Simulation summary

hexagonal Ba2 Br1 In1 O3 [P6_3/mmc] by r2SCAN meta-GGA → density 5.39 g/cm³, cohesive energy per atom 4.76 eV per atom
K2ScInSe4 [P2/m] by r²SCAN+rVV10 → first-step mass loss due to Se release 14.3 %
tetragonal B2 C1 N1 [P-4m2] by r2SCAN meta-GGA → formation energy per atom -0.41 eV per atom
monoclinic Au1 Cu1 Sn1 Te3 [Cc] by HSE06 hybrid DFT → density 6.83 g/cm³, energy relative to the most stable decomposition products 23 meV per atom